{"compound": "clean Mo(110)", "system": "reaction MoCl3* → MoCl2* + Cl* (further dissociation; following MoCl5 → MoCl4* + Cl* and then MoCl4* → MoCl3* + Cl*; the grafted Mo is bonded to three Mo of the surface), 1.12 nm² surface cell", "method": "r²SCAN+rVV10", "QTAIM (Bader) charge of the reacting Mo atom at the transition state [e]": 0.56, "QTAIM (Bader) charge of the reacting Cl atom at the transition state [e]": -0.65}
{"compound": "clean W(110)", "system": "reaction MoCl5 → MoCl4* + Cl* at a full inhibitor layer of butanethiol (bound by BuSH → C4H9* + S* + ½ H2; 2.7 per nm²), less one molecule per cell,, 1.48 nm² supercell", "method": "r²SCAN+rVV10", "remark": "an unconfirmed saddle", "partial charge of the reacting Mo atom at the transition state from Bader analysis [e]": 1.09, "partial charge of the reacting Cl atom at the transition state from Bader analysis [e]": -0.62}